Simulation summary

Ba6Se4S (space group No. 12) (-2% biaxial strain in the (100) plane) was studied in DFT-r2SCAN, where its longest S bond length in the first coordination shell equals 3.225 Å and its out-of-plane strain normal to (100) equals 1.660 %.
Within DFT-PBEsol, CaSnO3 (space group No. 148) is found to have a median energy of optical excitations of 8.513 eV.
IrCoNi2Al4 (space group Fmmm) was studied in DFT-r2SCAN, where its atomic volume equals 12.1 Å³/atom.
Ta4V2MnFe (space group No. 123) was studied in DFT-PBEsol, where its density of states within about 0.4 eV of the Fermi energy equals 0.835 states/eV per atom, its spin polarization around the Fermi energy equals 2.94 % and its maximum site-projected spin moment equals 0.460 μB.